Within r²SCAN, AuGeN (P2<sub>1</sub>/m, monoclinic) is found to have a formation energy of -0.03 eV per atom. Within r2SCAN+rVV10, LaSc<sub>2</sub>NbS<sub>6</sub> (Cm, monoclinic) is found to have a formation energy of -2.04 eV per atom.